DFT results

Calculations on AlH(CH3) on Al/Sc-terminated Al3Sc(111) with preadsorbed Cp (3.0 nm⁻²) (2.03 nm² cell) with RPBE//rev-vdW-DF2 (remark: the same calculation in rev-vdW-DF2 missed its lab check on clean surfaces; the surface itself rearranges; may include a further rebuilding of the surface) yield an E_form (ref. Al(s), CH4(g)) of 0.44 eV.
With r2SCAN+rVV10//rev-vdW-DF2, we obtain for atomic oxygen bound to Ru(10-15) in the presence of 1.8 preadsorbed acac ligands per nm² (1.69 nm² cell, acac: acetylacetonate) (remark: the same calculation in rev-vdW-DF2 missed its lab check on clean surfaces) a formation energy relative to H2O(g) and H2(g) of -1.13 eV.
Calculations on ZrCp2Cl adsorbed on Al-terminated D023-ZrAl3(110) with optB88-vdW//rev-vdW-DF2 (remark: the same calculation in rev-vdW-DF2 missed its lab check; some starts fell apart, so it may be short-lived) yield a formation energy w.r.t. Zr(s) + CH4(g) + HCl(g) + H2(g) of 6.59 eV.
With HISS, we obtain for a Ga vacancy near the interface of Al2O3 on As-terminated In0.5Ga0.5As(001) (8.4 Å into the In0.5Ga0.5As from interface 2, the lower As-terminated (001) face of In0.5Ga0.5As against Al2O3, at a site bonded to 4 As, Fermi level at the VBM of In0.5Ga0.5As, against α-Ga) (remark: one site in one model; a hybrid's energy for a metal is a doubtful reference; not checked against measurements) an E_form(q = -1) of 4.70 eV, an E_form(q = -2) of 5.10 eV and an E_form(q = -3) of 5.82 eV.
With HISS, we obtain for V_O near the a-La2O3/a-HfO2 interface (4.3 Å into the amorphous HfO2 from interface 1, at a site bonded to 3 Hf, Fermi level at the VBM of amorphous La2O3, against O2 molecules) (remark: one site in one model; a nearby site is lower; a lower state of another sort isn't counted; includes a wider rearrangement of the stack; a lower structure may be missing; not checked against measurements) an E_form(q = +2) of 0.46 eV.
Calculations on cyclo[C(CH2CH3)(O)CHCCHCH]* on Ir(100) with optB88-vdW//rev-vdW-DF2 (remark: the same calculation in rev-vdW-DF2 missed its lab check) yield a formation energy relative to CH4(g), H2O(g) and H2(g) of 5.93 eV.
With r2SCAN+rVV10//rev-vdW-DF2, we obtain for adsorbed BH2 on Mo(321) with preadsorbed B at 16.2 atoms/nm² (1.11 nm² cell) (remark: the same calculation in rev-vdW-DF2 missed its lab check on clean surfaces; the search may have missed a lower arrangement of the layer) a formation energy relative to BH3(g) and H2(g) of -2.30 eV and a ΔE_ads relative to the clean surface (positive = weaker adsorption) of 0.66 eV.
Calculations on extra H atom at an interstitial site near the amorphous La2O3/amorphous SiO2 interface (4.0 Å into the amorphous La2O3 from interface 1, bonded to 1 O at charge +2, bonded to 2 La at charge -1, Fermi level at the VBM of amorphous La2O3, against H2 molecules) with HISS (remark: one site in one model; its depth differs with its charge; not checked against measurements) yield an E_form(q = -1) of 3.56 eV.
With HISS, we obtain for interstitial H near the interface of amorphous Al2O3 on SnO(001) (0.2 Å into the SnO from interface 1, bonded to 1 O at charge +1, bonded to 1 Sn at charge -1, Fermi level at the VBM of SnO, against H2 molecules) (remark: one site in one model; not checked against measurements) an E_form(q = +1) of -0.24 eV, an E_form(q = 0) of 1.69 eV and an E_form(q = -1) of 1.16 eV.
With DD-PBE0, we obtain for interstitial F in amorphous In-Ga-Zn oxide (In:Ga:Zn = 5:1:6) (at a site where it rests at charge -1 as a fluoride ion, with F bonded to Ga at 2.02 Å, In at 2.33 Å, Zn at 2.45 Å, Fermi level at the conduction band minimum, against ½F2) (remark: a learned potential made the glass; not checked against measurements; one site in one model; includes a lasting rearrangement of the glass) an E_form, charge state -1 of -3.45 eV.
Calculations on extra O atom at an interstitial site near the amorphous Al2O3/amorphous InGaZnO4 interface (6.0 Å into the amorphous InGaZnO4 from interface 2, bonded to 2 O at charge +2, bonded to 1 Ga + 3 In + 1 Zn at charge -2, Fermi level at the VBM of amorphous InGaZnO4, against O2 molecules) with HSE06 (remark: one site in one model; the defect moves or rebonds away from this site; not checked against measurements) yield an E_form(q = 0) of 1.11 eV.
Calculations on Ni(CH3CH(CH2)NCHCHNCH(CH3)CH3)(ads) on NiAl(100) with outermost Al layer with optB88-vdW//rev-vdW-DF2 (remark: the same calculation in rev-vdW-DF2 missed its lab check) yield a formation energy w.r.t. Ni(s) + CH4(g) + NH3(g) + H2(g) of 3.82 eV.
Calculations on F on O's site in amorphous In-Ga-Zn oxide (In:Ga:Zn = 1:1:2) (mean over 4 sites with 1 In + 2 Zn around the defect's anion, Fermi level at the conduction band minimum, against ½F2 and ½O2) with HSE06 (remark: a learned potential made the glass; not checked against measurements) yield an E_form, charge state +1 of -0.66 eV.
Calculations on RhO(hfac) adsorbed on Rh(100) (hfac: hexafluoroacetylacetonate) with optB88-vdW//rev-vdW-DF2 (remark: the same calculation in rev-vdW-DF2 missed its lab check) yield a reaction energy of formation from solid rhodium and the gases H2O, CH4, HF and H2 of 8.42 eV.
Calculations on CH3NH* on Al-terminated Ni2Al3(10-11) with rev-vdW-DF2 (remark: this method missed its lab check) yield a formation energy relative to CH4(g), NH3(g) and H2(g) of -0.70 eV.
With r2SCAN+rVV10//rev-vdW-DF2, we obtain for Al(CH3)2 adsorbed on Al-terminated Al3Ta(110) precovered with 17.2 F per nm² (1.4 nm² cell) (remark: the same calculation in rev-vdW-DF2 missed its lab check on clean surfaces; the surface itself rearranges; the layer rearranges into a lower form than its reference; may include a further rebuilding of the surface; the layer is metastable) an E_form (ref. Al(s), CH4(g), H2(g)) of 0.04 eV.